Q: What does r²SCAN give for BaSrAl4Te4Se4 [C222]?
A: The CBM effective mass is 0.44 mₑ.

Q: What does BEEF-vdW give for Pb2Zn2Se3Te [P3m1]?
A: The CBM effective mass is 0.66 mₑ.